Computed values

Ba3ScFe2O9 in P-3m1; HSE; theoretical bandgap 0.00 eV
RbAuF4 (rubidium tetrafluoroaurate) in P4/mmm, on the lattice of CsAuF4; optB88-vdW; theoretical bandgap 0.00 eV
B4 magnesium sulfide; r²SCAN; theoretical bandgap 4.16 eV
HfSi5N8 in I-4, +2% biaxial strain in the (001) plane; evGW0@r2SCAN; theoretical bandgap 5.00 eV
C7H3ClN2O2 in P-1, -0.8% uniaxial strain along [010]; HSE06+D3; theoretical bandgap 3.88 eV
Mg2SiO4 (magnesium orthosilicate) in P-3m1, -1.5% uniaxial strain along [1-100]; HSE12s; theoretical bandgap 7.11 eV; vs expt.: unstrained Mg2SiO4 (forsterite, Pnma): band gap 8.7 eV (300 K, normal-incidence specular reflectance)
In3Y4BN8 in P3m1; HSE; theoretical bandgap 1.03 eV
ZnS2C2Te6F6 in R-3; LDA; theoretical bandgap 0.00 eV
Sn2S3Se in P3m1, +1% biaxial strain in the (0001) plane; HSE06@PBE; theoretical bandgap 1.46 eV
WCl6 in R-3, +2.25% shear strain between [1-100] and [11-20]; N12-SX; theoretical bandgap 2.87 eV
Lu6TaO12 in R-3, -3% biaxial strain in the (0001) plane, other dimensions held; GGA-PBEsol; theoretical bandgap 0.00 eV
LiAg2PCl6 in R3, -3% biaxial strain in the (0001) plane, other dimensions held; HSE06+D3; theoretical bandgap 4.44 eV
TiNbCo2Cu in Cmmm; HISS; theoretical bandgap 0.00 eV
BaSrRu2O6 in P63/mmc, at 2 GPa; rMS-RPBEl; theoretical bandgap 0.00 eV
TmMg3 in Pm-3m, on the lattice of TmIn3; HISS; theoretical bandgap 0.00 eV
Mg4Au3In in P4/mmm; HSE; theoretical bandgap 0.00 eV
Pt5SSe8Te in P3m1, -1% biaxial strain in the (0001) plane; r2SCAN+D3(BJ); theoretical bandgap 0.00 eV
RbYIn2I6 in R3; r2SCANh; theoretical bandgap 3.37 eV
LuAgSe2 in P-421m; LDA; theoretical bandgap 0.90 eV
Ti in Fm-3m; rSCAN; theoretical bandgap 0.00 eV; vs expt.: Ti (hexagonal): band gap 0 eV (a metal, no gap)
CaN6 in Fddd, -1.2% biaxial strain in the (100) plane; SCAN; theoretical bandgap 3.83 eV
C16H4F6P2Te2 in P-1; rVV10; theoretical bandgap 1.03 eV
MnCu2NiTe4 in P-42m; HSE; theoretical bandgap 0.00 eV
MnAl12 in Im-3, -1.5% uniaxial strain along [111]; r²SCAN; theoretical bandgap 0.00 eV
KAgC2N2 in R-3m; LDA; theoretical bandgap 3.27 eV
Mn2InAl in P4/mmm; GGA-PBEsol; theoretical bandgap 0.00 eV
C24H28N2O4 in C2/c, at 1 GPa; SCAN0; theoretical bandgap 3.10 eV
Mn2SiGe in P21, +1.6% biaxial strain in the (001) plane; LDA; theoretical bandgap 0.00 eV
BaTiP2 in R-3m; r²SCAN; theoretical bandgap 0.00 eV
MgSc2O in R-3m; HSE; theoretical bandgap 0.00 eV
Sn4Ge4SeSTe6 in P-1, -1.2% biaxial strain in the (001) plane; AM05; theoretical bandgap 0.00 eV
WAs in I41md; rMS-RPBEl; theoretical bandgap 0.00 eV